Calculated properties

the reactant complex of the gas-phase protolysis NbBr5 + CH3OH → Nb(CH3O)Br4 + HBr, singlet by ωB97X-D3(BJ) -> Nb-Br bond length (bond that breaks during the reaction) 2.49 Å, MBO(Nb–Br) for the bond broken during the reaction 1.08, H-O bond length (bond that breaks during the reaction) 0.97 Å, MBO(H–O) for the bond broken during the reaction 0.92, r_Nb–O (bond formed during the reaction) 2.31 Å, MBO of the Nb–O bond that forms in the reaction 0.32
Cu2O(100) surface bearing 5.6 bridging OH groups per nm², representing the native oxide of copper, reaction [C4H9S]* + Ru(EtCp)2 → EtCp* + [C4H9S]Ru(EtCp) (Ru(EtCp)2 = bis(ethylcyclopentadienyl)ruthenium) at a full inhibitor layer of butanethiol (bound by BuSH + OH* → C4H9S* + H2O; 5.6 per nm²), 1.43 nm² cell by rev-vdW-DF2//r²SCAN+rVV10 (remark: not checked against measurements; a surface atom is drawn up, over an unknown barrier; an inhibitor lifts off the surface, over an unknown barrier; crowded by its periodic images; from a constrained structure, not a true saddle) -> energy barrier with respect to the adsorbed state 6.15 eV
a-HfO2 with an OH site density of 6.7 sites/nm², reaction O-H* + SiPh(OMe)3 → O-SiPh(OMe)2* + MeOH (SiPh(OMe)3 = trimethoxy(phenyl)silane), 1.19 nm² cell by ωB97M-V//r²SCAN+rVV10 (remark: r2SCAN+rVV10 missed its lab check on barriers; one patch of a glass that a learned potential made; the saddle covers only part of the step) -> transition-state level, with the zero of energy at the separated reactants -0.93 eV
c-Si, Sc_i, net spin 1 μB at charge +2 and 2 μB at charge +1 by HISS (remark: the spin is unsure; such values missed their lab check) -> vertical emission energy for recombination of a conduction band electron with the defect in charge state +2 0.57 eV, vertical absorption energy for exciting an electron from the defect at charge +1 to the conduction band 0.70 eV, vertical PL energy, valence band hole captured by the defect at q = +1 0.71 eV, vertical excitation energy from the VBM to the defect level, initial charge state +2 0.85 eV
methylated amorphous SiO2 (a model of SiOCH), with 2.8 Si-CH3 and 1.4 OH per nm², carrying the product of C-H* + RuO4 → C-(RuO4·H)*, reaction RuO2(OH)(μ-O)* + H2 → RuHO(OH)2(μ-O)*, 1.45 nm² cell by ωB97M-V//r²SCAN+rVV10 (remark: not checked against measurements; one patch of a glass that a learned potential made; the slab may have a lower form) -> energy barrier with respect to the adsorbed state 1.31 eV, transition-state level, with the zero of energy at the separated reactants 1.23 eV, reaction energy with the products still adsorbed, referenced to the separated reactants -1.11 eV
gas-phase reaction e + SiOFBr → SiOF + Br⁺ + 2e by ωB97M-V//ωB97X-D3(BJ) (remark: not checked against measurements) -> 0 K thermochemical threshold energy 15.33 eV
gaseous IrO2(OH)2, name: dihydroxodioxoiridium by ωB97X-D3(BJ) -> minimum center–ligand bond length r(Ir–O) 1.702 Å, max. central atom-ligand distance d(Ir-O) 1.907 Å, θ_min(O–Ir–O) 79 °, ∠(O–Ir–O)_max 116 °
SiGe (F-43m) with B on 0.926% of the Ge sites (2.2×10²⁰ cm⁻³), ordered alloy, periodic array of neutral dopants, at the undoped r2SCAN lattice, no spin-orbit coupling by TASK on r²SCAN geometries (remark: not checked against measurements) -> penetration of the Fermi level into the valence band 0.151 eV, E_C − E_F 1.246 eV
the gas-phase ion-pair formation e⁻ + AsMe2 → AsMe⁺ + CH3⁻ + e⁻ by B2GP-PLYP-D3(BJ)//ωB97X-D3(BJ) (remark: not checked against measurements) -> 0 K thermochemical threshold energy 11.07 eV
amorphous In-Ga-Zn-O (In:Ga:Zn = 1:1:4), Zn atom (bonded to 4 O; 3.56 Å from the defect) at an O vacancy holding one H (charge -1; as H on metal; the missing O was bonded to 1 Ga and 2 Zn; nearest metals Zn at 1.6 Å, Zn at 1.7 Å, Zn at 2.1 Å, Zn at 2.2 Å and Zn at 3.3 Å) by LAK on r²SCAN geometries (remark: such values missed their lab check; a learned potential made the glass; it may ionize in a larger cell; metals trap two of the electrons, and in HSE06 such forms are almost never as stable as charge +1; includes a lasting rearrangement of the glass) -> ⁶⁷Zn quadrupole coupling constant (C_Q) 14.2 MHz
amorphous In-Zn oxide (In:Zn = 1:3), Zn atom (bonded to 4 O; 2.49 Å from the defect) at an O vacancy (charge +2; the missing O was bonded to 4 Zn; nearest metals Zn at 2.4 Å, Zn at 2.5 Å, Zn at 2.5 Å, Zn at 2.6 Å and Zn at 2.8 Å) by r²SCAN (remark: such values missed their lab check; a learned potential made the glass) -> ⁶⁷Zn quadrupole coupling constant (C_Q) 43.0 MHz, quadrupolar asymmetry 0.42
thermal NiSi ALD on NiSi(111) (Ni/Si termination) with the amidinate precursor Ni(Me-amd)2 dosed before the co-reactant Si3H8, doses: 10 Pa for 2 s then 100 Pa for 10 s, with 5 s purges, Me-amd: N,N'-dimethylacetamidinate by a mean-field microkinetic model on r²SCAN+rVV10//rev-vdW-DF2 (worse than guessing on published processes) (remark: this model missed its lab check; growth from the precursor alone may be false; the precursor already loosens a ligand as it lands; the model has no sink for the precursor's carbon, so any that stays limits growth; saturation is unsure, as dense layers rebuild the surface; unlimited, CVD-like growth from an endless supply of gas, off the film's composition, with solid C favoured; the cycles swing, perhaps falsely, and their mean is taken) -> net GPC (Ni, 200 °C) 0.50 atoms/nm², net GPC (Si, 200 °C) 0.77 atoms/nm²